First-principles data

SnSi2 in I41/amd, +1.6% biaxial strain in the (110) plane
functional: r2SCAN meta-GGA
elastic strain energy: 5.013 meV/atom
average in-plane stress (σ_xx + σ_yy)/2 (tensile > 0): 2.004 GPa

tetragonal Li2TlGaTe4 in I-4, under uniaxial strain of +2% in the [001] direction, other dimensions fixed
functional: PBEsol+D3
elastic strain energy: 1.644 meV/atom
stress along the uniaxial loading direction (positive for tension): 0.852 GPa

rhombohedral Pb6CdSTe6 in R3m, biaxially strained by -0.75% in the (0001) plane
functional: DFT (PBEsol)
elastic strain energy: 0.714 meV/atom
average in-plane stress (σ_xx + σ_yy)/2 (tensile > 0): -0.491 GPa

tetragonal scheelite BiVO4, biaxially strained by +1.5% in the (110) plane
functional: optB88-vdW
elastic strain energy: 3.547 meV/atom
average in-plane stress (σ_xx + σ_yy)/2 (tensile > 0): 2.653 GPa

rhombohedral Mg4ZnS3Se2 in R3m, +1% (0001) biaxial strain, out-of-plane dimension fixed
functional: r2SCAN meta-GGA
elastic strain energy: 1.983 meV/atom
average in-plane stress (σ_xx + σ_yy)/2 (tensile > 0): 1.329 GPa

tetragonal SiTe2 in I-42d, +0.8% uniaxial strain parallel to [001]
functional: r2SCAN meta-GGA
elastic strain energy: 0.080 meV/atom
stress along the uniaxial loading direction (positive for tension): 0.092 GPa

SrPdP in I41md, -1% uniaxial strain along [100]
functional: MACE-MPA-0 (machine-learned potential)
elastic strain energy: 0.551 meV/atom
stress along the uniaxial loading direction (positive for tension): -0.795 GPa

hexagonal La3CuSnSe7 in P6_3, -3% uniaxial strain parallel to [11-20]
functional: DFT (PBEsol)
elastic strain energy: 5.242 meV/atom
stress along the uniaxial loading direction (positive for tension): -2.146 GPa

Mg2ZnCdSe4 in Cm, +3% biaxial strain in the (010) plane, other dimensions held
functional: SOGGA
elastic strain energy: 15.78 meV/atom
average in-plane stress (σ_xx + σ_yy)/2 (tensile > 0): 3.242 GPa

tetragonal Ba3In2O6 in I4/mmm, under uniaxial strain of +2% in the [110] direction, other dimensions fixed
functional: MACE-MPA-0 (machine-learned potential)
elastic strain energy: 3.629 meV/atom
stress along the uniaxial loading direction (positive for tension): 3.139 GPa

ZB GaAs, +3.6% uniaxial strain parallel to [111]
functional: r2SCAN meta-GGA
elastic strain energy: 12.39 meV/atom
stress along the uniaxial loading direction (positive for tension): 4.833 GPa

orthorhombic Sr2HfS4 in Pbam, -0.5% uniaxial strain parallel to [010]
functional: DFT (PBEsol)
elastic strain energy: 0.093 meV/atom
stress along the uniaxial loading direction (positive for tension): -0.250 GPa

rhombohedral Al4C3, +3.38% [1-100]/[0001] shear strain
functional: mBEEF
elastic strain energy: 4.835 meV/atom
τ_shear: 4.060 GPa

orthorhombic Mg2Cd2HgTe5 in Imm2, biaxially strained by -1.6% in the (100) plane
functional: MACE-MPA-0 (machine-learned potential)
elastic strain energy: 3.252 meV/atom
average in-plane stress (σ_xx + σ_yy)/2 (tensile > 0): -0.903 GPa

Ca2NI in P63/mmc, +2% biaxial strain in the (10-10) plane
functional: DFT-LDA
elastic strain energy: 6.447 meV/atom
average in-plane stress (σ_xx + σ_yy)/2 (tensile > 0): 2.322 GPa

orthorhombic Ca3GeO in Imma, biaxially strained by +1.5% in the (001) plane
functional: MACE-MPA-0+D3(BJ) (machine-learned potential)
elastic strain energy: 3.908 meV/atom
average in-plane stress (σ_xx + σ_yy)/2 (tensile > 0): 1.951 GPa